Simulation summary

At the r2SCAN+rVV10 level, an unsupported 6-cation-layer Hf₀.₅Zr₀.₅O₂ (010) slab cleaved from the centrosymmetric orthorhombic Pbcn phase (indexed on a 4.9 × 5.7 × 5.2 Å cell, Hf and Zr in alternate planes, with 2 H2O taken up on each face per 26 Å² cell) (remark: not checked against measurements; it may have no barrier to the lower form; only metastable) shows an energy with respect to the bulk monoclinic (P21/c) phase and isolated H₂O at 0 K of 112.5 meV per cation and an E_rel with respect to the lowest minimum located for this film of 83 meV per cation.
According to LDA on r2SCAN+rVV10 geometries, a free-standing (011) film of 8 cation layers cut from monoclinic (P21/c) HfO2 (with 3 H2O taken up on each face per 37 Å² cell) (remark: not checked against measurements) has an energy with respect to the bulk monoclinic (P21/c) phase and isolated H₂O at 0 K of -159.1 meV per cation.
According to r2SCAN on r2SCAN+rVV10 geometries, a freestanding (1̄11)-oriented monoclinic ZrO₂ (P21/c) thin film with a thickness of 2 cation layers (with 4 H2O taken up on each face per 44 Å² cell) (remark: not checked against measurements) has an energy with respect to the bulk monoclinic (P21/c) phase and isolated H₂O at 0 K of -286.3 meV per cation.